Computed values

[LDA] Mg2Zn3S4Se (space group R3m), on the lattice of Mg2Cd3S4Se: calculated band gap = 1.1 eV
[GW (G0W0 from HSE06)] rhombohedral Al₄C₃, +2% uniaxial strain along [11-20]: calculated band gap = 2.0 eV [measured: unstrained Al4C3 (R-3m): band gap = 3.0 eV (approximate value)]
[HSE06] monoclinic La₄S₂TeSeH₄ (space group C2/m), +1.6% biaxial strain in the (001) plane: calculated band gap = 2.8 eV
[HSE06] monoclinic KBr₂ (space group C2/m): calculated band gap = 3.4 eV
[PBEsol] Rh2Ir (space group Immm): calculated band gap = 0.0 eV
[HISS] monoclinic Mg₂Cd₂Hg₂TeS₅ (space group C2), +3% uniaxial strain along [010]: calculated band gap = 2.0 eV
[HSE06@PBE] tetragonal InAsO₄ (space group I4₁/a): calculated band gap = 3.2 eV
[HSE06] rhombohedral Hg₇Se₅Te₂ (space group R-3m): calculated band gap = 0.0 eV